Simulation summary

| crystal | case | theory | result |
|---|---|---|---|
| gaseous YCp3(NHMe2) | - | PBE0-D3(BJ) | shortest Y-C distance (centre to ligand) 2.675 Å; longest Y-C distance (centre to ligand) 2.768 Å; Y-N distance (centre to ligand) 2.594 Å; intrinsic atomic orbital charge on the central Y 1.19 e; Bader charge on the central Y 1.96 e |
| gaseous YCp3(thf) | thf: tetrahydrofuran | PBE0-D3(BJ) | shortest Y-C distance (centre to ligand) 2.678 Å; longest Y-C distance (centre to ligand) 2.757 Å; Y-O distance (centre to ligand) 2.497 Å; intrinsic atomic orbital charge on the central Y 1.21 e; Bader charge on the central Y 1.98 e |
| gaseous YCp2Ph | - | PBE0-D3(BJ) | shortest Y-C distance (centre to ligand) 2.326 Å; longest Y-C distance (centre to ligand) 2.634 Å; intrinsic atomic orbital charge on the central Y 1.21 e; Bader charge on the central Y 1.95 e |
| gaseous Y(MeCp)3⁺ | doublet, cation of: tris(methylcyclopentadienyl)yttrium | ωB97X-D3(BJ) | shortest Y-C distance (center to ligand) 2.586 Å; longest Y-C distance (center to ligand) 2.824 Å; smallest MeCp-Y-MeCp angle 117 degrees; largest MeCp-Y-MeCp angle 126 degrees |